Q: What does r²SCAN+rVV10 give for monoclinic AlHgICl₄ [C2/m, no. 12]?
A: The energy above the hull (EAH) is 64 meV per atom, the cohesive energy of the solid is 2.85 eV/atom, the density is 3.27 g/cm^3 and the formation energy with SOC is -1.245 eV/atom.

Q: What does r2SCAN give for Ni2ZnSn [Fm-3m]?
A: The average net Bader charge per Ni atom is -0.31 e, the average net Bader charge per Zn atom is 0.30 e and the average net Bader charge per Sn atom is 0.33 e.

Task: estimate the r2SCAN result for monoclinic AuRhBa₂ [P2₁/m, no. 11].
Answer: incompressibility 33 GPa

Task: estimate the r²SCAN+U result for orthorhombic CrMnLaSr₃O₈ [Amm2, no. 38].
Answer: local magnetic moment on Mn 2.51 μ_B and local magnetic moment on Cr -2.34 μ_B

Q: What does r2SCAN give for monoclinic Al₄Zn₂Ca₃ [C2/m, no. 12] (remark: metallic, and in good metals electrons carry most of the heat)?
A: The K/G is 1.22, the longitudinal elastic wave velocity (v_l) is 6.00 km/s, the shear wave velocity is 3.75 km/s, the average sound velocity is 4.14 km/s, the Debye temperature θ_D is 439 K and the minimum phonon thermal conductivity is 0.96 W/mK.

Task: estimate the r²SCAN+rVV10 result for triclinic C₁₂H₁₀Br₃N₃O₂ [P-1, no. 2].
Answer: volume per atom 11.4 Å3/atom

Task: estimate the r²SCAN+rVV10 result for monoclinic SnCl₄ [P2₁/c, no. 14].
Answer: effective mass of electrons 0.90 m_0

Task: estimate the r2SCAN result for monoclinic TiZrSc₂N₄ [P2/m, no. 10].
Answer: Sc 3d partial density of states at the Fermi level per eV per Sc atom 0.25, Zr 4d partial density of states at the Fermi level per eV per Zr atom 0.39, Ti 3d partial density of states at the Fermi level per eV per Ti atom 0.98 and N 2p partial density of states at the Fermi level per eV per N atom 0.089